DFT results

O + Ti(CH3)Cl3 → OH + Ti(CH2)Cl3 (abstraction, gas phase) / ωB97M-V//ωB97X-D3(BJ) / Eckart tunneling correction factor for the highest transition state at 100 °C 6.2 / Eckart tunneling correction factor for the highest transition state at 200 °C 3.1 / Eckart tunneling correction factor for the highest transition state at 300 °C 2.2 / Eckart tunneling correction factor for the highest transition state at 400 °C 1.8
gas-phase oxidative addition of H2O to CuI to form CuH(OH)I / ωB97M-V//ωB97X-D3(BJ) / Eckart tunneling correction factor at 100 °C for the highest transition state on the triplet path 2.7 / Eckart tunneling correction factor at 200 °C for the highest transition state on the triplet path 1.8 / Eckart tunneling correction factor at 300 °C for the highest transition state on the triplet path 1.5 / Eckart tunneling correction factor at 400 °C for the highest transition state on the triplet path 1.3